First-principles data

SmLa3Ca12O14 (No. 99) | r²SCAN | enthalpy of formation: -2.96 eV per atom